First-principles data

SOGGA predicts that tetragonal Fe-Co-Pt-Ni compound FeCo2Pt3Ni2 (P4mm) has a DOS near EF (about ±0.2 eV) of 1.248 states/eV per atom, a spin polarisation of the electronic states near the Fermi level of -59.45 % and a largest atomic spin magnetic moment of 2.761 μB.
r²SCAN gives the (1 1 0) face of cubic ruthenium platinum phosphide RuPtP (F-43m) (7.8 Å thick film) a DOS near EF (about ±0.2 eV) of 0.488 states/eV per atom.
HSE gives the (010) surface of Sr2PdAg (P21/m) (6.9 Å film) a DOS near EF (about ±0.2 eV) of 0.581 states/eV per atom.
MS-PBEl predicts that the (1 1 0) face of monoclinic iron gold antimonide FeAuSb4 (P2/m) (9.4 Å thick film) has a DOS near EF (about ±0.2 eV) of 0.345 states/eV per atom.
r2SCAN+SOC gives the (110) surface of LuZn2 (Imma) (9.1 Å film) a DOS near EF (about ±0.2 eV) of 0.587 states/eV per atom.
HSE gives a (001) film of scandium tantalum niobium germanide Sc2TaNbGe2 (approximately 15 Å thick, with Hf on the outermost Sc sites) a DOS near EF (about ±0.2 eV) of 0.749 states/eV per atom.
DFT-LDA gives the (1 1 0) face of tetragonal Ni-In-Al compound Ni3InAl2 (P4/mmm) (4.1 Å thick film) a DOS near EF (about ±0.2 eV) of 0.784 states/eV per atom.
HSE predicts that TaRu3Ge2 (P4/mmm) has a DOS near EF (about ±0.2 eV) of 0.456 states/eV per atom.
r²SCAN predicts that tetragonal Ti-Fe-In compound Ti2FeIn (P4/mmm) has a DOS near EF (about ±0.2 eV) of 0.935 states/eV per atom and an average electron speed at the Fermi level of 2.117 10⁵ m/s.
HSE12s predicts that the (1 0 0) face of tetragonal Pt-In compound Pt8In (I4/mmm) (12.6 Å thick film) has a DOS near EF (about ±0.2 eV) of 0.770 states/eV per atom.
GGA-PBEsol predicts that the (0 1 0) face of orthorhombic hafnium titanium nitride Hf2TiN (Immm) (6.1 Å thick film) has a DOS near EF (about ±0.2 eV) of 0.741 states/eV per atom.
HSE gives the (10-10) face of trigonal cobalt gallium germanide Co2Ga2Ge (P-3m1) (6.8 Å thick film) a DOS near EF (about ±0.2 eV) of 0.466 states/eV per atom.
GGA-PBEsol predicts that the (11-20) face of rhombohedral Ni-Cu compound Ni3Cu (R-3m) (3.7 Å thick film) has a DOS near EF (about ±0.2 eV) of 1.481 states/eV per atom, a spin polarisation of the electronic states near the Fermi level of -73.70 % and a largest atomic spin magnetic moment of 0.804 μB.
GGA-PBEsol gives the (11-20) face of hexagonal lanthanum zinc silicide LaZnSi (P-6m2) (16.7 Å thick film) a DOS near EF (about ±0.2 eV) of 0.885 states/eV per atom.
optB88-vdW gives the (1 0 0) face of tetragonal Cs2NbCl4I2 (I4/mmm) (7.7 Å thick film) a DOS near EF (about ±0.2 eV) of 1.281 states/eV per atom.
GGA-PBEsol predicts that the (1 1 0) face of tetragonal Rh-Pd-Zn-Ga compound RhPdZnGa (P4mm) (10.7 Å thick film) has a DOS near EF (about ±0.2 eV) of 0.317 states/eV per atom.
HSEsol predicts that orthorhombic Ni-Al compound Ni3Al (Pmmn) has a DOS near EF (about ±0.2 eV) of 0.521 states/eV per atom.
GGA-PBEsol predicts that tetragonal La3Si2C2 (I4/mmm) has a DOS near EF (about ±0.2 eV) of 0.703 states/eV per atom.
r2SCAN-L predicts that the (1 0 0) face of tetragonal V-Cr-Mn compound VCr2Mn (I4/mmm) (10.0 Å thick film) has a DOS near EF (about ±0.2 eV) of 0.912 states/eV per atom.
GGA-PBEsol predicts that a (11-20) film of InAu2SbBi2 (approximately 9 Å thick, indexed in the ordered unit cell, with Al on the outermost In sites) has a DOS near EF (about ±0.2 eV) of 0.458 states/eV per atom.
r²SCAN gives tetragonal strontium cobalt silicide SrCoSi (P4/nmm) a DOS near EF (about ±0.2 eV) of 0.521 states/eV per atom.
r²SCAN gives a (10-10) film of yttrium gallium arsenide Y6GaAs2 (approximately 14 Å thick, indexed in the ordered unit cell, with La on the outermost Y sites) a DOS near EF (about ±0.2 eV) of 1.193 states/eV per atom.
DFT-LDA predicts that the (1 1 0) face of cubic Sn-Au compound SnAu (Pm-3m) (9.9 Å thick film) has a DOS near EF (about ±0.2 eV) of 0.456 states/eV per atom.
OFR2 gives the (1 1 1) face of cubic Cu-Sn compound CuSn2 (Fm-3m) (7.4 Å thick film) (remark: doubtful) a DOS near EF (about ±0.2 eV) of 0.403 states/eV per atom.